r²SCAN gives hexagonal Bi$_2$Pd$_2$Ni (space group #187) a volumetric mass density of 11.81 g/cm³, an E$_{coh}$ of 3.58 eV atom⁻¹ and an electronic density of states at the Fermi level N(E$_F$) of 0.66 per eV per atom.
PBE0 gives orthorhombic AlLi$_2$NaF$_6$ (space group #45) a V/N of 11.1 Å³ per atom.